Calculated properties

tetragonal Cs₂HgSn₂ (P4̄2m)
functional: r2SCAN meta-GGA
enthalpy of formation: -0.15 eV/atom

tetragonal CrLiTe₂ (I4₁/amd)
functional: r2SCAN meta-GGA
enthalpy of formation: -0.62 eV/atom

orthorhombic BeMnNi₆Te (Amm2)
functional: r²SCAN+rVV10
enthalpy of formation: -0.18 eV/atom

CsCrWCl6 (Cm)
functional: HSE06 hybrid DFT
enthalpy of formation: -1.36 eV/atom

rhombohedral germanium(II) telluride (R3̄m)
functional: r²SCAN+rVV10
enthalpy of formation: -0.07 eV/atom
observed: GeTe (R3m): formation enthalpy -7.8 kcal/mol (298 K)

tetragonal CdF₁₀Hg₄Pb₂ (I4/mmm)
functional: r2SCAN meta-GGA
enthalpy of formation: -1.95 eV/atom

tetragonal Cs₂Sn₄Sr (I4/mcm)
functional: DFT (PBE)
enthalpy of formation: -0.35 eV/atom

tetragonal silver gallium ditelluride (I4̄2d)
functional: r2SCAN meta-GGA
enthalpy of formation: -0.34 eV/atom
observed: formation enthalpy -140.2 kJ/mol, or -0.3633 eV/atom

orthorhombic CoH₄Sc (Cmcm)
functional: r2SCAN meta-GGA
enthalpy of formation: -0.42 eV/atom

tetragonal As₂OSr₄ (I4/mmm)
functional: DFT (PBE)
enthalpy of formation: -1.61 eV/atom

monoclinic CrO₆Sr₂W (C2/m)
functional: r²SCAN+U
enthalpy of formation: -2.79 eV/atom

monoclinic cobalt(II) metavanadate (P2₁/c)
functional: r2SCAN meta-GGA
enthalpy of formation: -2.22 eV/atom